DFT results

SmCu2Sn2 (P4/nmm); r2SCAN meta-GGA; unscreened Drude plasma frequency ħω_p: 4.70 eV; smallest principal Drude plasma energy ħω_p: 3.86 eV; lowest plasmon energy ħω_pl: 13.44 eV; solar absorptance at zero transmittance: 41 %; luminous transmittance of a 10 nm thick film: 21 %; width of the hyperbolic region: 0.00 eV
Zr2VPdN (P4/mmm); r2SCAN meta-GGA; unscreened Drude plasma frequency ħω_p: 3.11 eV; smallest principal Drude plasma energy ħω_p: 1.97 eV; lowest plasmon energy ħω_pl: 13.17 eV; solar absorptance at zero transmittance: 47 %; luminous transmittance of a 10 nm thick film: 22 %; width of the hyperbolic region: 0.00 eV